amorphous HfO2 slab terminated by 6.7 F per nm², reaction MoCl5 → MoCl4* + Cl* at a full inhibitor layer of butanethiol (bound by BuSH + F* → C4H9S* + HF; 4.2 per nm²), less one molecule per cell,, 1.19 nm² cell by HSE06-D3(BJ)//r2SCAN+rVV10 (remark: not checked against measurements; in the adsorbed product the ligand only bridges to the surface; one patch of a glass that a learned potential made; the slab has a lower form) → reaction energy (from the separated reactants to the adsorbed products) -0.52 eV